DFT results

## RbP11 (P2_1/m, no. 11)
r2SCAN+rVV10 results
average Bader volume of Rb: 28.2 Å^3
average Bader volume of P: 23.2 Å^3

## Cu6IrO8Cl (Fm-3m)
r2SCAN+U results
average Bader volume of Cu: 10.6 Å^3
average Bader volume of Ir: 11.6 Å^3
average Bader volume of O: 10.4 Å^3
average Bader volume of Cl: 27.8 Å^3

## Y6CoZn5 (Immm, no. 71)
DFT-r2SCAN results
average Bader volume of Y: 17.3 Å^3
average Bader volume of Co: 26.7 Å^3
average Bader volume of Zn: 26.9 Å^3

## TlBr2 (Pnna, no. 52)
r2SCAN+rVV10 results
average Bader volume of Tl: 27.5 Å^3
average Bader volume of Br: 38.7 Å^3

## RbNa8Ga3P6 (Pnma)
DFT-r2SCAN results
average Bader volume of Rb: 28.6 Å^3
average Bader volume of Na: 10.5 Å^3
average Bader volume of Ga: 19.9 Å^3
average Bader volume of P: 41.8 Å^3

## Nb6W5Al (Immm, no. 71)
DFT-r2SCAN results
average Bader volume of Nb: 14.8 Å^3
average Bader volume of W: 19.9 Å^3
average Bader volume of Al: 13.7 Å^3

## YSc2RhIn3Ge2 (Amm2, no. 38)
DFT-r2SCAN results
average Bader volume of Y: 16.1 Å^3
average Bader volume of Sc: 12.8 Å^3
average Bader volume of Rh: 23.0 Å^3
average Bader volume of In: 21.6 Å^3
average Bader volume of Ge: 27.7 Å^3

## W3MoTe6Se2 (P-6m2, no. 187)
r2SCAN+rVV10 results
average Bader volume of W: 16.5 Å^3
average Bader volume of Mo: 14.8 Å^3
average Bader volume of Te: 29.3 Å^3
average Bader volume of Se: 26.0 Å^3

## K4NpO2(SO4)2Cl (P2/c, no. 13)
r2SCAN+U results
average Bader volume of K: 20.6 Å^3
average Bader volume of Np: 15.8 Å^3
average Bader volume of S: 3.5 Å^3
average Bader volume of Cl: 40.4 Å^3
average Bader volume of O: 16.9 Å^3

## Rb2KSnBr5 (Cmc2_1, no. 36)
r2SCAN+rVV10 results
average Bader volume of Rb: 29.9 Å^3
average Bader volume of K: 22.8 Å^3
average Bader volume of Sn: 23.5 Å^3
average Bader volume of Br: 41.7 Å^3

## Ba6AgP2 (P-31m, no. 162)
r2SCAN+rVV10 results
average Bader volume of Ba: 42.8 Å^3
average Bader volume of Ag: 67.3 Å^3
average Bader volume of P: 45.0 Å^3

## AcNpO4(OH)2 (P-1, no. 2)
DFT-r2SCAN results
average Bader volume of Ac: 22.7 Å^3
average Bader volume of Np: 13.4 Å^3
average Bader volume of O: 16.3 Å^3
average Bader volume of H: 2.0 Å^3